{"formula": "ScSbTe3", "sg": "#62", "case": "native Sb interstitial, growth conditions giving the lowest defect formation energy", "xc": "r²SCAN+rVV10 with HSE06 band edges", "ΔEf(q = +3) with the Fermi energy at the VBM [eV]": 0.39}